Simulation summary

Ga$_2$InSe$_2$Te, two-dimensional crystal, uniaxial strain of +3% in the sheet plane, transverse to the shortest primitive vector by DFT-r2SCAN => electron effective mass 0.17 m0
C22H14N2 (space group P21/c), at 1 GPa by optB86b-vdW => electron effective mass 1.46 m0
H$_7$K$_3$Si (space group #127) by DFT-PBEsol (remark: doubtful) => electron effective mass 1.16 m0
Li$_3$PSe$_4$ (space group #31), (010)-plane biaxial strain: -1.6% by r²SCAN+D3(BJ) (remark: doubtful) => electron effective mass 0.68 m0
CdI2-type I$_2$Yb by rev-vdW-DF2 => electron effective mass 0.58 m0
C$_6$H$_6$Se$_4$ (space group #4), under 1.5 GPa by r²SCAN+D3(BJ) => electron effective mass 2.21 m0
AtBa$_2$NaO$_6$ (space group #225) by TASK => electron effective mass 0.66 m0
rhombohedral Lu$_6$MoO$_{12}$ by rSCAN (remark: doubtful) => electron effective mass 2.86 m0
Ti2Au2AlGa (space group P-4m2) by DFT-r2SCAN (remark: doubtful) => electron effective mass 0.78 m0
AlB4N5 (space group I-4) by DFT (LDA) => electron effective mass 0.41 m0
C$_6$H$_6$O$_4$ (space group #4), under 1 GPa by rVV10 => electron effective mass 2.18 m0
HfO$_2$ (space group #29) by DFT-HSE06 => electron effective mass 1.74 m0
Ca$_3$O$_{14}$Sc$_3$Sn$_2$Ta (space group #150) by TM => electron effective mass 0.52 m0
CaMo$_2$O$_8$Pb (space group #82) by DFT (LDA) => electron effective mass 1.97 m0
spinel Ga$_2$O$_4$Zn (space group #227), (001)-plane biaxial strain: +0.5% by DFT-r2SCAN => electron effective mass 0.26 m0
wurtzite CuH, (0001)-plane biaxial strain: -1.2% by TPSS => electron effective mass 0.47 m0